Calculated properties

## monoclinic ZrO2 (P21/c), Au on Zr's site, net spin 1 μB at charge -2 and 0 μB at charge -3, in a metastable form at charge -2
DD-r²SCAN results
remark: it has rearranged away from the named sites
generalized coordinate change ΔQ, charge states -2/-3: 16.51 amu^½ Å
max. atomic displacement, -2/-3: 1.10 Å

## amorphous InGaZnO4 (cooled at 270 K/ps), metal with a share of the trapped electrons at an O vacancy holding one H (charge -1; with two electrons trapped on metals)
LAK on r²SCAN geometries results
remark: such values missed their lab check; a learned potential made the glass; most sites may ionize in a larger cell; some sites include a lasting rearrangement of the glass; most sites are probably less stable than at charge +1
mean absolute ⁷¹Ga quadrupolar coupling constant C_Q over 7 sites where that atom is Ga: 18.3 MHz
minimum magnitude of C_Q(⁷¹Ga) over 7 such Ga sites: 6.0 MHz
maximum magnitude of C_Q(⁷¹Ga) over 7 such Ga sites: 24.5 MHz
site-to-site variation (1σ) in the magnitude of the ⁷¹Ga nuclear quadrupole coupling constant C_Q among 7 gallium sites: 6.0 MHz

## an interstitial O2 molecule in amorphous In-Zn oxide (In:Zn = 1:2), at a site beside a void where it rests at charge 0 as a triplet O2 molecule, with O bonded to Zn at 2.25 Å, Zn at 2.41 Å, and O bonded to no metal, Fermi level at the conduction band minimum, against O2 gas
r²SCAN results
remark: a learned potential made the glass; not checked against measurements, and a related check on crystals missed; without dispersion; one site in one model
formation energy of the defect in the -2 charge state: 0.32 eV

## zinc-blende CdTe, Cd-site Ru, net magnetization 4 μB (q = 0), 3 μB (q = -1)
DD-r²SCAN results
remark: such values missed their lab check
vertical transition energy for radiative electron capture, initial charge state 0: 0.38 eV
vertical absorption energy for exciting an electron from the defect at charge -1 to the conduction band: 0.65 eV
vertical emission energy for radiative hole capture at charge state -1: 1.15 eV
vertical photoionisation energy for hole release from charge state 0: 1.42 eV

## a-GeSe2, one He atom, closest guest–host pair He···Se at 2.81 Å, in one cell's bottleneck centred 2.21 Å from the nearest atom of the glass without the guest
r²SCAN+rVV10 results
remark: not checked against measurements; a learned potential made the glass
bottleneck energy of the easiest permeation path through the glass, relative to the permeant in vacuum: 0.32 eV
Ea for diffusion (highest transition state on the easiest route through the glass vs. the most stable site): 0.35 eV
ZPVE contribution to the permeation energy barrier: 0.04 eV

## V_O–F complex near the a-HfO2/a-Al2O3 interface, 1.9 Å deep in a-HfO2, measured from interface 1
HSE06 results
remark: one site in one model; a metastable level; a nearby site is lower; a lower state of another sort isn't counted; this method missed its lab check
Fermi level above the amorphous HfO2 VBM at which charge states +1 and 0 have equal formation energy: 4.49 eV

## α-cristobalite SiO2(101) at a surface fluorine density of 4.9 nm⁻², ligand transfer F* + CH3COOH → CH3COO* + HF, which hands CH3COO to a top Si atom (originally bonded to 3 O and 1 F), 1.63 nm² surface cell
r²SCAN+rVV10 results
O-Si separation at the saddle point (bond formed in the reaction): 1.69 Å
H-F separation at the saddle point (bond formed in the reaction): 1.04 Å
r(H-O) at the TS, bond broken: 1.31 Å
r(F-Si) at the TS, bond broken: 2.17 Å
lower bound on the imaginary frequency of the transition state: 132 cm-1

## Ni (Fm-3m), (401) surface, unreconstructed, vicinal to (100)
LDA on rescaled PBEsol geometries results
remark: not checked against measurements
E_surf: 3.05 J m-2
observed: Ni (Fm-3m): mean surface energy 1.86 J/m²

## diamond (C), complex formed by the vacancy and a substitutional B impurity, net magnetization 2 μB (q = -1), 1 μB (q = -2)
DD-r²SCAN results
remark: the pair isn't bound at some charges; such values missed their lab check
vertical transition energy for radiative electron capture, initial charge state -1: 0.88 eV
vertical absorption energy for exciting an electron from the defect at charge -2 to the conduction band: 1.24 eV
vertical emission energy for radiative hole capture at charge state -2: 4.35 eV
vertical photoionisation energy for hole release from charge state -1: 4.70 eV

## Ti2AlC (No. 194), Ar diffusing interstitially, via a kick-out step in which Ar replaces a lattice Al atom
r²SCAN+rVV10 on rescaled r²SCAN geometries results
remark: not checked against measurements; one hop wasn't confirmed by a DFT saddle, so a barrier may be higher; a lower path may have been missed
migration energy for three-dimensional diffusion excluding zero-point energy: 6.08 eV
activation energy for three-dimensional migration including r2SCAN zero-point energy: 6.08 eV

## In-Ga-O in the amorphous phase (In:Ga at. ratio 1:5), 60 Ga atoms, defect-free, melt-quenched sample 8
r²SCAN results
remark: not checked against measurements; a learned potential made the glass
initial-state Ga 1s core-electron binding energy (CEBE) relative to the mean of all Ga atoms, averaged across the 34 with bonds to 4 O: 0.02 eV
initial-state Ga 1s core-electron binding energy (CEBE) relative to the mean of all Ga atoms, averaged across the 23 with bonds to 5 O: 0.00 eV
initial-state Ga 1s core-electron binding energy (CEBE) relative to the mean of all Ga atoms, averaged across the 3 with bonds to 6 O: -0.17 eV

## AlSb (F-43m) with C on 6.25% of the Al sites (1.1×10²¹ cm⁻³), periodic array of neutral dopants, at the undoped r2SCAN+rVV10 lattice, no spin-orbit coupling
r²SCAN results
remark: not checked against measurements
calculated doping-induced band gap change between the host-like band edges: -0.015 eV

## SiC (No. 216), Sc_Si substitutional defect at a 30° Shockley partial with C core, Burgers vector 1/6⟨112⟩, line along ⟨110⟩, glide plane (111), core structure: glide set, with its core atoms paired along the line, one defect per 12.3 Å of line
HSE06 on r²SCAN geometries results
remark: the same calculation in r2SCAN missed its lab check in Si
dislocation binding energy of the defect with charge -1, positive if attractive: 1.23 eV
dislocation binding energy of the defect with charge 0, positive if attractive: 1.76 eV

## amorphous In-Ga-Zn-O (In:Ga:Zn = 2:1:3), O atom (bonded to 1 In and 2 Zn at 1.89 to 2.14 Å), defect-free, melt-quenched sample 4
r²SCAN results
remark: such values missed their lab check; a learned potential made the glass
nuclear quadrupole coupling constant C_Q of ¹⁷O: 3.44 MHz
EFG asymmetry parameter η: 0.65

## zircon-type HfSiO4, complex formed by an O vacancy defect and Si on the Hf site, charge -2, atom: Si with 3 O at 1.89 to 2.02 Å, part of the defect
PBEsol ΔSCF on r²SCAN geometries results
remark: such values missed their lab check; the frozen core may make Si's shifts 10 to 20% too large
Si 2p core-level shift (CLS) referenced to the ideal bulk crystal: -1.44 eV

## Ga-Zn-O in the amorphous phase (Ga:Zn at. ratio 1:2), O atom (of a hydroxyl; neighbours Zn at 2.05 Å (which has 3 O), Zn at 2.08 Å (5 O), Zn at 2.16 Å (5 O); H at 0.968 Å; 0.97 Å from the defect) at interstitial H (charge -1; as a hydroxyl; nearest metals Zn at 2.2 Å, Zn at 2.4 Å, Zn at 2.4 Å, Zn at 2.4 Å and Zn at 2.7 Å)
r²SCAN results
remark: such values missed their lab check; a learned potential made the glass; metals trap two of the electrons, and in HSE06 such forms are almost never as stable as charge +1; includes a lasting rearrangement of the glass
nuclear quadrupole coupling constant C_Q of ¹⁷O: -6.73 MHz
EFG asymmetry parameter η: 0.25

## wurtzite-structured Ga0.67Sc0.33N(0001) thin film with tungsten-terminated WN(0001) top and bottom electrodes shorted together, 8 cation planes thick, ordered alloy with zigzag chains of the rarer cation, NiAs-type WN strained to fit the film, single domain, planes counted from the interface that the polarization points away from
r²SCAN+rVV10 results
remark: not checked against measurements; an interface reacted
layer-averaged cation Bader charge (cation layer 1): 1.02 e
layer-averaged cation Bader charge (cation layer 2): 1.66 e
layer-averaged cation Bader charge (cation layer 3): 1.70 e
layer-averaged cation Bader charge (cation layer 4): 1.70 e
layer-averaged cation Bader charge (cation layer 5): 1.70 e
layer-averaged cation Bader charge (cation layer 6): 1.70 e

## wurtzite Zn0.67Mg0.33O with Se on 4.17% of the anion sites, stress-free, one quasi-random Zn32Mg16O46Se2 cell, single domain
r²SCAN results
remark: not checked against measurements
C11: 198 GPa
C12: 113 GPa
C13: 100 GPa
C33: 186 GPa
C44: 43 GPa

## wurtzite AlN, complex formed by Al-site Si and Al-site B, charge +1, C1 symmetry, local vibrational mode: the highest of 4
r²SCAN results
remark: may lie within the host's longitudinal optical band
fractional contribution of the defect's boron atom to the kinetic energy of the mode: 0.31
normalized kinetic energy distribution (KED) weight in the mode for a neighboring N atom 1.72 Å away from the defect's Si: 0.25
fractional contribution of the defect's silicon atom to the kinetic energy of the mode: 0.08
fraction of the mode's kinetic energy on an N atom 1.56 Å from the defect's B (larger fraction of 2 such atoms): 0.05
KE(N)/KE(mode) for N at 1.56 Å from defect B (lower ratio of 2 such atoms): 0.04
normalized kinetic energy distribution (KED) weight in the mode for a neighboring N atom 1.55 Å away from the defect's B: 0.04

## zinc-blende GaSb, Sb-site Si, q = -1
r²SCAN results
mean QTAIM charge q(Ga) of 4 atoms 2.4 Å from the centre of the defect: 0.27 e
mean QTAIM charge q(Sb) of 12 atoms 4.3 Å from the centre of the defect: -0.32 e

## amorphous In-Ga-Zn-O (In:Ga:Zn = 3:2:1), O atom (bonded to 1 In and 2 Ga at 1.86 to 2.15 Å), defect-free, melt-quenched sample 8
HSE06 on r²SCAN geometries results
remark: such values missed their lab check; a learned potential made the glass
nuclear quadrupole coupling constant C_Q of ¹⁷O: 6.24 MHz

## Ge(111), with one H on each top Ge atom, band of the antisymmetric C-H stretch of CH3 bonded to N (the higher in wavenumber of 2 such; 3 modes per cell) at the reacting site after the step Ge-H* + Hf(NMe2)4 → Ge-Hf(NMe2)3* + HNMe2, 1.2 nm² cell
PBEsol results
remark: the product may have lower forms
mean bond distance of the stretching bonds: 1.103 Å

## corundum (Al2O3), complex formed by Al-site Hf and Al-site Hf, charge -2, atom: Hf with 6 O at 2.02 to 2.27 Å, part of the defect
r²SCAN ΔSCF results
remark: such values missed their lab check, which had only other elements; the frozen core may make Hf's shifts 10 to 20% too large; less sure, as charge may have moved towards the hole
ΔEB(Hf 4f) relative to Hf_Al (q = +1): -4.64 eV
final-state screening term in ΔEB(Hf 4f) relative to Hf_Al(q = +1): -0.85 eV

## reaction Pt(CH2)(CH3)2(Cp)* → Pt(CH3)2(Cp)* + CH2* on Pt(111)
RPBE//rev-vdW-DF2 results
remark: an adsorbate's ring lies on the surface, and has nearly left its metal
Ea from the adsorbed reactant: 0.33 eV

## A-La2O3, La-site Sn, total magnetic moment 0 μB for q = +1 and 1 μB for q = 0, metastable configuration at q = +1
HISS results
remark: one charge is never the lowest (negative U); such values missed their lab check
reorganization energy in charge state +1, from the optimized geometry of charge state 0: 1.44 eV
S (q = +1, from the q = 0 geometry): 49
effective phonon frequency ħΩ for charge state +1 in the +1/0 configuration coordinate diagram: 26 meV
reorganization energy in charge state 0, from the optimized geometry of charge state +1: 1.60 eV
S (q = 0, from the q = +1 geometry): 50
effective phonon frequency ħΩ for charge state 0 in the +1/0 configuration coordinate diagram: 29 meV

## bare Rh(111), band of the Rh-C stretch of CH3 bonded to Al and Rh (one mode per cell) at the reacting site before the step Cl* + AlMe2* → AlMe2Cl (earlier: AlMe2Cl monomer dissociates at its bond to Cl), 1.0 nm² cell
rev-vdW-DF2 results
remark: not checked against measurements
IR intensity per cell from the dynamic dipole normal to the surface: 0.8 km/mol

## the aqueous oxidation of the Ge-Si bond of GeH(SiH3)(OH)-SiH3 (a cluster model of SiGe) by H2O2 with HCl, 3 further explicit waters, etchant at 1 mol/L, its parts already together, multistep oxidation
r²SCAN-D4/SMD//B3LYP-D4 results
remark: this method missed its lab check
ΔG of the reactant complex vs. separated reactants (25 °C): 9.7 kJ/mol
relative Gibbs free energy of TS1 (Si-O bond forming and 2 H transfers, 25 °C, separated reactants set to zero): 65.9 kJ/mol
Gibbs energy at 25 °C of intermediate 1 (bond not yet cleaved) with respect to the infinitely separated reactants: 58.8 kJ/mol
ΔG‡(TS2) with respect to the separated reactants for Ge–Si bond scission at 25 °C: 75.1 kJ/mol
ΔG(separated reactants → intermediate 2) at 25 °C (bond cleavage with no replacement): 52.5 kJ/mol
Gibbs energy of the third transition state relative to the separated reactants (Ge-O forms, O-O breaks and H transfer, 25 °C): 74.6 kJ/mol

## adsorbed ethanol on the bare (0001) surface of rhenium, adsorbed as the whole molecule, 0.95 per square nanometre
r²SCAN+rVV10 results
remark: this method missed its lab check
adsorbate binding energy Eb (more negative = stronger binding): -0.99 eV

## Ru(0001) surface with a (2×2) overlayer of O in hcp hollows at 0.25 ML coverage, band of the bend of CH bonded to two C and Ru (the 5th highest in wavenumber of 5 such; one mode per cell) at the reacting site after the step RuCp2 → C10H9Ru* + H* (RuCp2 dissociates at a C-H bond of a ring), cell area 1.0 nm²
PBEsol results
remark: not checked against measurements; the product may have lower forms
IR intensity per cell from the dynamic dipole normal to the surface: 1.5 km/mol

## amorphous In-Ga-Zn-O (In:Ga:Zn = 1:1:4), Ga atom (with a share of the trapped electrons; neighbours O at 1.88, 1.90 and 1.92 Å; nearest metal In at 2.58 Å; 1.55 Å from the defect) at an O vacancy with one H 4.2 Å away (charge -1; as H on metal; the missing O was bonded to 1 In and 3 Zn; the metals nearest to the vacant site are Ga at 1.5 Å, In at 1.8 Å, Zn at 2.5 Å, Zn at 2.6 Å and Zn at 3.3 Å)
r²SCAN ΔSCF results
remark: not checked against measurements; a learned potential made the glass; metals trap two of the electrons, and in HSE06 such forms are almost never as stable as charge +1; without the cell's charged background, about 0.2 eV higher per unit of positive charge
Ga 2p XPS binding energy shift vs. the mean over Ga atoms in the defect-free film: -0.28 eV

## HfB2 (No. 191), Cl at an interstitial site, other low-energy Cl position, 1 B + 3 Hf coordination, distance to nearest ideal B site 1.28 Å
r²SCAN results
remark: not checked against measurements
ZPE-uncorrected site energy measured from the r2SCAN-preferred chlorine site (2-fold coordinated by boron): 0.22 eV

## RuSi (No. 221), Ru-site Sn
PBEsol on r²SCAN geometries results
remark: not checked against measurements; may not be converged with the cell's size
Sn impurity formation energy, referenced to bulk Sn and bulk Ru: 5.83 eV